First-principles data

formula & space group & method & remark & bulk modulus K [GPa] & observed \\
\hline
ordered SnS0.5Se0.5 & #123 & SevenNet-l3i5 (machine-learned potential) & - & 54 & - \\
Ge1 N8 Si2 Sn3 & #6 & SevenNet-0 (machine-learned potential) & - & 122 & - \\
Ge6 Ir7 Ti4 & #229 & PET-OMat-S (machine-learned potential) & - & 195 & - \\
Hg6PAs3 & R-3m & SevenNet-0 (machine-learned potential) & doubtful: it relaxed to a cell whose proportions differ from the given one's by over 8% & 45 & - \\
In2GaP2Sb & P3m1 & PET-MAD-S 1.6 (machine-learned potential) & - & 59 & - \\
Al3 As2 Sb1 & #8 & SevenNet-0 (machine-learned potential) & - & 60 & - \\
rock-salt magnesium sulphide & #225 & PET-OMAD-S (machine-learned potential) & - & 71 & bulk modulus = 78.9 GPa \\
rock-salt lanthanum monoselenide & - & r2SCAN meta-GGA & - & 76 & bulk modulus = 74 GPa \\
AuCu3-type ScIn3 & - & DFT (PBE) & - & 56 & - \\
Al1 N2 W1 & #156 & DFT (PBE) & - & 241 & - \\
Ga1 N1 Ni1 V2 & #123 & PET-OMat-S (machine-learned potential) & - & 189 & - \\
Ag1 Cu2 Ni1 & #160 & MACE-MPA-0 (machine-learned potential) & - & 125 & - \\